c-indium oxide, carbon at the oxygen position next to zinc at the indium position (CO–ZnIn), charge +3, C1 symmetry, local vibrational mode: the 2nd highest of 3; r2SCAN (remark: its lab check passed, but had no case like this); mode frequency (harmonic): 1295 cm-1; harmonic vibrational wavenumber after ¹²C → ¹³C isotopic substitution of the defect's C: 1266 cm-1; harmonic frequency ω with an O atom 1.29 Å away from the defect's C labeled as ¹⁸O instead of ¹⁶O: 1271 cm-1
hydroxylated wurtzite ZnO(0001) (5.6 bridging OH/nm²), band of the Mo-O stretch of O bonded to Mo (one mode per cell) at the reacting site after the step O-H* + MoO2Cl2 → O-MoO2Cl* + HCl, cell covering 1.1 square nanometres; r²SCAN+rVV10 (remark: such values missed their lab check in r2SCAN+rVV10; the slab has an unscreened polarization field; the product may have lower forms); harmonic normal-mode frequency: 1004 cm-1; harmonic frequency with H replaced by D: 1003 cm-1
gaseous CoCl(CO)⁺, quartet, cation of: carbonylchlorocobalt; ωB97X-D3(BJ); vibrational wavenumber in the harmonic approximation (mode 1 out of 6, lowest first): 35 cm-1; vibrational wavenumber in the harmonic approximation (mode 2 out of 6, lowest first): 254 cm-1; vibrational wavenumber in the harmonic approximation (mode 3 out of 6, lowest first): 279 cm-1; vibrational wavenumber in the harmonic approximation (mode 4 out of 6, lowest first): 283 cm-1; vibrational wavenumber in the harmonic approximation (mode 5 out of 6, lowest first): 510 cm-1; vibrational wavenumber in the harmonic approximation (mode 6 out of 6, lowest first): 2371 cm-1
B3 aluminum arsenide, interstitial hydrogen atom (Hᵢ), charge +1, Cs but nearly C3v symmetry, local vibrational mode: the 2nd highest of 6; RPBE at r²SCAN's lattice (remark: may lie within the host's longitudinal optical band); ω_harm (64-site cell, 1 k-point): 425 cm-1
amorphous SiO₂ with 4.1 OH/nm², band of the antisymmetric C-H stretch of CH3 bonded to N (the 3rd highest in wavenumber of 3 such; 2 modes per cell) at the reacting site after the step O-H* + O-Hf(C5H5)(NMe2)2* → (O)2Hf(C5H5)(NMe2)* + HNMe2 (earlier: HfCp(NMe2)3 binds at O-H and loses NMe2 as HNMe2), cell covering 1.5 square nanometres; rev-vdW-DF2 (remark: such values missed their lab check in r2SCAN+rVV10; one small patch, and a learned potential made the glass; the product may have lower forms); intensity-weighted band center in the harmonic approximation: 2929 cm-1
monoclinic hafnium oxide (P2₁/c, No. 14), carbon at the oxygen position next to sulfur at the oxygen position (CO–SO), charge +4, at a 3-fold site of O, C1 symmetry, local vibrational mode: the 2nd highest of 3, mainly a stretch of O-C; PBEsol at r²SCAN's lattice (remark: its lab check passed, but had no case like this); mode frequency (harmonic): 1132 cm-1
Si(111) slab with H atoms on the remaining surface sites, band of the Si-Si stretch of SiH bonded to two Cl and Si (mixed with the motion of the slab's own bonds; symmetric Si-Cl stretch of Cl bonded to Si; one mode per cell) at the reacting site after the step SiH2Cl2(g) → SiHCl2* + H* (at two neighbouring top atoms (bare Si and bare Si)), cell covering 1.2 square nanometres; rev-vdW-DF2 (remark: the product may have lower forms; less sure, as it couples to atoms that were held); harmonic normal-mode frequency: 416 cm-1
IGZO (P2/m, No. 10), interstitial hydrogen atom next to an oxygen interstitial (Hᵢ–Oᵢ), Ga and Zn ordered in rows, charge -1, C1 but nearly Cs symmetry, local vibrational mode: the highest of 4 found about its light atoms, mainly a stretch of O-H; r2SCAN (remark: the defect has a further local mode, which wasn't calculated); mode frequency (harmonic): 3792 cm-1; harmonic LVM frequency ω after D-for-H substitution at the defect: 2754 cm-1; harmonic frequency ω with the defect oxygen atom labeled as ¹⁸O instead of ¹⁶O: 3780 cm-1